Computed values

HfZrGe₂Si₂ (C2), -1.5% strain applied along the [001] axis by WC → density of states within about 0.2 eV of the Fermi level 0.309 states/eV per atom
Hf2Ni2GeSi3 (Pm), +2% uniaxial strain along [100] by TPSS → density of states within about 0.2 eV of the Fermi level 0.538 states/eV per atom
TiFeLa₂O₆ (P4/mmm) by PBE (remark: doubtful) → density of states within about 0.2 eV of the Fermi level 0.433 states/eV per atom, spin polarisation near the Fermi level -24.01 %, largest spin moment on one atom 1.974 μB
Nb2W2Mo (C2/m), -3% biaxial strain in the (001) plane, other dimensions held by LDA → density of states within about 0.2 eV of the Fermi level 0.493 states/eV per atom, energy relative to the unstrained cell 59.30 meV/atom, mean in-plane stress, positive in tension -20.66 GPa
Pd₂LaP₂ (I4/mmm), (001)-plane biaxial strain: +1.2% by PBEsol → density of states within about 0.2 eV of the Fermi level 0.310 states/eV per atom, energy relative to the unstrained cell 2.610 meV/atom, mean in-plane stress, positive in tension 1.980 GPa
NbPBr (P6̄m2) by vdW-DF-cx (remark: doubtful) → density of states within about 0.2 eV of the Fermi level 0.426 states/eV per atom
ZnGeSi2N4 (I-4) by LDA → density of states within about 0.2 eV of the Fermi level 0.087 states/eV per atom
Sn₂NF₄Cl (Pmmm) by LDA → density of states within about 0.2 eV of the Fermi level 0.649 states/eV per atom, shear modulus (Hill average) 30.61 GPa, Young's modulus (Hill average) 80.50 GPa